DFT-PBEsol gives Zr3PtPdNiCd3 in P-62m an electronic DOS in a window of about ±0.4 eV centered on the Fermi energy of 0.755 states/eV per atom.
mBEEF predicts that monoclinic TiAlMo₁₂ in P2/m, monoclinic (under 12 GPa) has an electronic DOS in a window of about ±0.4 eV centered on the Fermi energy of 0.584 states/eV per atom.
LDA (VWN) predicts that orthorhombic Mg₅Zn in Pmma, orthorhombic has an electronic DOS in a window of about ±0.4 eV centered on the Fermi energy of 0.371 states/eV per atom.
hybrid DFT (HSE06) gives orthorhombic PbCu₂O₃ in Pmmn, orthorhombic an electronic DOS in a window of about ±0.4 eV centered on the Fermi energy of 0.198 states/eV per atom.
DFT-PBEsol gives tetragonal V₂Co₄PtGeSi₄ in I4mm, tetragonal (under 2.5 GPa) an electronic DOS in a window of about ±0.4 eV centered on the Fermi energy of 0.679 states/eV per atom and a maximum site-projected spin moment of 0.000 μB.
r2SCAN+rVV10 gives monoclinic SrPdAl₂ in P2₁/m, monoclinic an electronic DOS in a window of about ±0.4 eV centered on the Fermi energy of 0.437 states/eV per atom.
r2SCAN+D3(BJ) gives trigonal HfSnTe₄ in P-3m1, trigonal (under 2 GPa) an electronic DOS in a window of about ±0.4 eV centered on the Fermi energy of 0.295 states/eV per atom.
hybrid DFT (HSE06) predicts that Pt6Pd5Si in Cmmm (on the lattice of Pt6Ni5Si) has an electronic DOS in a window of about ±0.4 eV centered on the Fermi energy of 0.712 states/eV per atom.
r2SCAN+D3(BJ) gives CdSnAs2 in Ama2 an electronic DOS in a window of about ±0.4 eV centered on the Fermi energy of 0.097 states/eV per atom.
DFT-PBEsol gives Ba8Cu3Ag3Zn2 in P1 an electronic DOS in a window of about ±0.4 eV centered on the Fermi energy of 0.779 states/eV per atom.
HSE12s gives monoclinic Cu₄Ag₂PdIn₃Sn₂ in Pm, monoclinic (uniaxial ε_[001] = +3%, ε⊥ = 0) an electronic DOS in a window of about ±0.4 eV centered on the Fermi energy of 0.297 states/eV per atom.
DFT-PBEsol predicts that WCoGe in Pnma has an electronic DOS in a window of about ±0.4 eV centered on the Fermi energy of 0.739 states/eV per atom.
HSE12 gives orthorhombic Ta₆CrMo₅ in Immm, orthorhombic (-1.5% biaxial strain parallel to (010)) an electronic DOS in a window of about ±0.4 eV centered on the Fermi energy of 0.606 states/eV per atom.
MS-B86bl gives orthorhombic ordered TaAs₀.₅P₀.₅ in Imm2, orthorhombic (ordered Imm2 structure with 17% unlike-atom pairs) an electronic DOS in a window of about ±0.4 eV centered on the Fermi energy of 0.194 states/eV per atom.
DFT-PBEsol gives orthorhombic TiNiPt₂AlGa in Pmm2, orthorhombic (ordered Pmm2 structure with 0% unlike-atom pairs) an electronic DOS in a window of about ±0.4 eV centered on the Fermi energy of 0.673 states/eV per atom.
r2SCAN+rVV10 gives tetragonal Zr₆CuAuAl₄ in I4/mmm, tetragonal an electronic DOS in a window of about ±0.4 eV centered on the Fermi energy of 0.669 states/eV per atom.
r2SCAN+rVV10 gives tetragonal CrAu₂ in I4/mmm, tetragonal (uniaxial strain ε = +2.4% along [001]) an electronic DOS in a window of about ±0.4 eV centered on the Fermi energy of 0.504 states/eV per atom, a maximum site-projected spin moment of 3.767 μB, a μ_orb of the most magnetic element of -0.040 μB, a strain energy per atom of 4.037 meV per atom and an applied uniaxial stress (σ > 0 for tension) of 3.151 GPa.
DFT-PBEsol gives Ta3Mn8Mg in P3m1 an electronic DOS in a window of about ±0.4 eV centered on the Fermi energy of 1.199 states/eV per atom, a spin polarisation in the vicinity of the Fermi level of 1.83 % and a maximum site-projected spin moment of 0.641 μB.
vdW-DF-cx predicts that C20H20F6O4PS12 in P-1 (+0.75% uniaxial strain along [010]) has an electronic DOS in a window of about ±0.4 eV centered on the Fermi energy of 0.069 states/eV per atom.
DFT (r2SCAN) gives RhPdIn2 in P4/mmm (started as P4/mmm (form 1)) an electronic DOS in a window of about ±0.4 eV centered on the Fermi energy of 0.418 states/eV per atom.
HISS predicts that tetragonal ZrNbMo₂Cr₄C₄ in I4mm, tetragonal (under 2.5 GPa) has an electronic DOS in a window of about ±0.4 eV centered on the Fermi energy of 0.422 states/eV per atom.
DFT (r2SCAN) predicts that KLa2MnO5 in Immm (spins 120° spiral) has an electronic DOS in a window of about ±0.4 eV centered on the Fermi energy of 0.236 states/eV per atom, a maximum site-projected spin moment of 3.316 μB and an energy difference ΔE with respect to the FM-initialised solution of 137.6 meV per Mn atom.
DFT-PBEsol gives MgBeMn4Se6 in P3m1 an electronic DOS in a window of about ±0.4 eV centered on the Fermi energy of 0.328 states/eV per atom, a spin polarisation in the vicinity of the Fermi level of -49.30 % and a maximum site-projected spin moment of 4.151 μB.
DFT-PBEsol predicts that La3Ni2S6 in I4/mmm has an electronic DOS in a window of about ±0.4 eV centered on the Fermi energy of 0.564 states/eV per atom, a Voigt–Reuss–Hill shear modulus of 30.73 GPa, a Hill Young's modulus EH of 81.73 GPa, a C11 of 124.5 GPa, a C12 of 80.04 GPa and a C13 of 47.09 GPa.